Computed values

We ran r²SCAN on monoclinic MoO₆RhY (P2₁/c, monoclinic) and found that its E_f is -2.32 eV atom⁻¹.

When hexagonal BC₇K (P-6m2, hexagonal) is calculated with r2SCAN+rVV10, the E_f is -0.12 eV atom⁻¹.

We ran r2SCAN+rVV10 on triclinic BiSeTe (P-1, triclinic) and found that its E_f is -0.28 eV atom⁻¹.

When monoclinic CsCuS₃Si (C2/m, monoclinic) is calculated with GGA-PBEsol, the E_f is -0.80 eV atom⁻¹.

We ran r²SCAN on tetragonal ordered Nb₂Se₀.₅S₀.₅ (P4mm, tetragonal) and found that its E_f is -0.69 eV atom⁻¹.

When orthorhombic FHInN (Pmn2₁, orthorhombic) is calculated with HSE06+D3, the E_f is -1.03 eV atom⁻¹.

We ran r2SCAN+rVV10 on triclinic Ac₅F₃Sb₄ (P-1, triclinic) and found that its E_f is -2.48 eV atom⁻¹.

We ran r2SCAN+U+rVV10 on tetragonal FK₂Mo₂O₈Sc (P4₂/m, tetragonal) and found that its E_f is -2.45 eV atom⁻¹.

When monoclinic Cl₃₆Na₁₈PtV₅ (P2, monoclinic) is calculated with HSE06, the E_f is -1.76 eV atom⁻¹.

When monoclinic Au₃LiO₁₅Sr₁₀ (Cm, monoclinic) is calculated with r2SCAN+rVV10, the E_f is -2.33 eV atom⁻¹.

When tetragonal Li₂Se₂Zn (P-4m2, tetragonal) is calculated with r2SCAN+rVV10, the E_f is -1.13 eV atom⁻¹.

We ran r²SCAN on Ni2SbTe (P-6m2) and found that its E_f is -0.20 eV atom⁻¹.

When monoclinic Ni₁₅O₅₆PbTlY₁₅ (C2/m, monoclinic) is calculated with r2SCAN+U, the E_f is -2.13 eV atom⁻¹.

We ran r2SCANh on layered hexagonal MgMoN₂ and found that its E_f is -1.06 eV atom⁻¹.

When hexagonal tantalum(II) oxide (P-62m, hexagonal) is calculated with r²SCAN, the E_f is -1.58 eV atom⁻¹.

When monoclinic B₂₀FeMg₆Rh₃ (Pm, monoclinic) is calculated with r²SCAN, the E_f is -0.17 eV atom⁻¹.